At the PBEsol on rescaled r²SCAN geometries level, the Ta-C pair (Ta on Cu's site and interstitial C) in Cu (space group Fm-3m) (108-site supercell) (remark: not checked against measurements; only an order of magnitude, with no vibrational entropy) shows a base-10 logarithm of the mass-action constant for pair formation at 100 °C (dilute solution, concentrations per host atom) of 12.0 and a base-10 logarithm of the mass-action constant for pair formation at 400 °C (dilute solution, concentrations per host atom) of 7.0. At the RPBE on rescaled r²SCAN geometries level, the In_Ag–Pd_Ag defect pair in Ag (metallic silver) (space group #225) (108-site supercell) (remark: not checked against measurements; only an order of magnitude, with no vibrational entropy) shows a base-10 logarithm of the mass-action constant for pair formation at 100 °C (dilute solution, concentrations per host atom) of 2.3 and a base-10 logarithm of the mass-action constant for pair formation at 400 °C (dilute solution, concentrations per host atom) of 1.8. At the r2SCAN level, the O-P pair (interstitial O and P on Al's site) in Al (space group Fm-3m) (108-site supercell) (remark: not checked against measurements; only an order of magnitude, with no vibrational entropy) shows a base-10 logarithm of the mass-action constant for pair formation at 100 °C (dilute solution, concentrations per host atom) of 2.8 and a base-10 logarithm of the mass-action constant for pair formation at 400 °C (dilute solution, concentrations per host atom) of 2.1. At the RPBE on rescaled r²SCAN geometries level, the C-O pair, with C interstitial and O substituting off-center for Ir, in Ir (iridium) (space group #225) (108-site supercell) (remark: not checked against measurements; may include binding to the vacancy beside O; the interaction reaches far, so further shells and periodic images may matter; only an order of magnitude, with no vibrational entropy) shows a base-10 logarithm of the mass-action constant for pair formation at 100 °C (dilute solution, concentrations per host atom) of 14.8 and a base-10 logarithm of the mass-action constant for pair formation at 400 °C (dilute solution, concentrations per host atom) of 8.4. According to PBEsol on rescaled r²SCAN geometries, a pair of hydrogen and nitrogen interstitials in CuAl2 (copper dialuminide) (space group #140) (θ phase structure, 96-site supercell) (remark: not checked against measurements; only an order of magnitude, with no vibrational entropy) has a base-10 logarithm of the mass-action constant for pair formation at 100 °C (dilute solution, concentrations per host atom) of 2.2 and a base-10 logarithm of the mass-action constant for pair formation at 400 °C (dilute solution, concentrations per host atom) of 1.7. According to r2SCAN, the Ti_Mo + N_i defect complex in Mo (molybdenum) (space group #229) (108-site supercell) (remark: not checked against measurements; the interaction reaches far, so further shells and periodic images may matter; only an order of magnitude, with no vibrational entropy) has a base-10 logarithm of the mass-action constant for pair formation at 100 °C (dilute solution, concentrations per host atom) of 8.5 and a base-10 logarithm of the mass-action constant for pair formation at 400 °C (dilute solution, concentrations per host atom) of 4.9.